DFT results

r²SCAN+U gives Fe2OF4 (Pmma) a density of 4.03 g/cm³.
DFT-r2SCAN predicts that ScGaHfO5 (C2/c) has a density of 6.52 g/cm³, an energy above competing phases of 113 meV/atom and a cohesive energy of 6.60 eV/atom.
DFT-r2SCAN gives BaCa2O3 (P1) a density of 4.41 g/cm³, an energy above competing phases of 65 meV/atom and a cohesive energy of 5.45 eV/atom.
r²SCAN+U gives Na2CrF4 (P2_1/c, #14) a density of 3.26 g/cm³ and an energy above competing phases of 68 meV/atom.